Computed values

PBEsol predicts that ZrTiNbN3 (P3m1) has a formation enthalpy of -1.67 eV atom⁻¹.
PBE gives delafossite CuRhO2 (R-3m) a calculated Eg^dir of 1.055 eV.
WC gives Ta3TiSi8 (C222) (+2.4% strain along the [010] axis, no transverse cell relaxation) a near-Fermi-level density of states (DOS, window half-width ≈ 0.4 eV) of 0.321 states/eV per atom, an E(ε) − E(0) of 9.278 meV per atom and a uniaxial stress (+ tensile, − compressive) of 8.469 GPa.
MACE-MPA-0 (machine-learned potential) predicts that MgZn2Te3 (P63mc) has a formation enthalpy of -0.62 eV atom⁻¹.